AlN3Sc2 (Cmc21, no. 36), (100) facet, film thickness 5.3 Å by PET-OMat-S (machine-learned potential) => surface energy 1.43 J/m²
zirconium(III) nitride (ZrN) (P63/mmc, no. 194), (10-10) facet, film thickness 11.0 Å by PET-OMAD-S (machine-learned potential) => surface energy 2.14 J/m²